| compound | space group | case | method | remark | result |
|---|---|---|---|---|---|
| ZnTe | F-43m | Ge on Zn's site, net spin 0 μB at charge +2 and 1 μB at charge +1 | r2SCAN meta-GGA | this method missed its lab check | transition level above valence band (+2/+1) 0.21 eV; transition level below conduction band (+2/+1) 1.59 eV |
| HF₂⁻-mediated Si–N bond scission in the SiBN model cluster SiF₃-NHBH₂ in water | - | 3 additional explicit water molecules, 1 M etchant, associative mechanism | ωB97M-V/SMD//B3LYP-D4 | this method missed its lab check; no saddle was found, so a constrained structure stands in for it | Gibbs energy of the first transition state relative to the separated reactants (Si-F forms, 25 °C) 27.0 kJ/mol |